Computed values

MEAM (force field) run on MnFeCoNi in P3m1 finished: volume = 11.5 A^3/atom
r2SCAN meta-GGA run on BaPd6Ge4 in P-6m2, neutral native Ge interstitial (Ge_i), 33-atom cell, from the pure elements finished: energy of formation = 2.65 eV
DFT (PBEsol) run on Pd3Au2Mg in Cmmm finished: density of states within about 0.4 eV of the Fermi energy = 0.480 states/eV per atom
BLYP+D3 run on Rb2GeCl4Br2 in I4/mmm, neutral vacancy on the Cl sublattice (VCl), 36-atom cell, from the pure elements (remark: doubtful: it includes the strain energy of another functional's geometry) finished: energy of formation = 1.59 eV
MGGAC run on TaPt(101) in P4/mmm, 18.4 Å film finished: work function Φ = 4.93 eV
DFT-LDA run on HfFeGe in P4/nmm, (001) surface, 12.4 Å film (remark: doubtful: it includes the strain energy of another functional's geometry) finished: surface formation energy = 1.38 J/m2
HSE06 hybrid DFT run on NiAuSnBi in P3m1 (remark: doubtful: it includes the strain energy of another functional's geometry) finished: ΔH_f = -0.12 eV per atom
HSE06 hybrid DFT run on GdPd2Ge2 in Fmmm finished: density of states within about 0.4 eV of the Fermi energy = 0.385 states/eV per atom, spin polarization ratio near the Fermi energy = -6.81 %, maximum atom-resolved spin moment = 7.138 μB
r2SCAN meta-GGA run on Nb12Al13Co in Cm, close pair finished: density of states within about 0.4 eV of the Fermi energy = 0.555 states/eV per atom
vdW-DF3-opt2 run on Zr6MnAu in Cmmm finished: density of states within about 0.4 eV of the Fermi energy = 1.041 states/eV per atom
B3PW91 run on BaPbCa2Te4 in P4/mmm finished: calculated E_g = 2.20 eV
DFT-LDA run on Ru2O5 in C2/c finished: density of states within about 0.4 eV of the Fermi energy = 0.625 states/eV per atom